DFT results

Within DFT-r2SCAN, the V$_{Cs}^{0}$ defect (next to 3 Br and 3 Cl) in Br$_{2}$ClCs$_{3}$ (space group #164) (24-atom cell) is found to have a mean outward shift of the defect site's first shell of neighbours of 0.220 Å and a largest shift of a host atom of 0.239 Å. The V$_{N}^{0}$ defect (site 4 of 6) in AlIn$_{2}$N$_{3}$ (space group #156) (36-atom cell) was studied in DFT-r2SCAN, where its largest shift of a host atom equals 0.200 Å.